1. tetragonal InCuNi2 (P4/mmm, No. 123): DFT-LDA N(E) within ~0.2 eV of E_F 0.315 states/eV per atom, Fermi velocity averaged over the Fermi surface 4.686 10⁵ m/s, Voigt–Reuss–Hill shear modulus 75.45 GPa, Hill Young's modulus E_H 199.4 GPa, c11 257.7 GPa, c12 136.0 GPa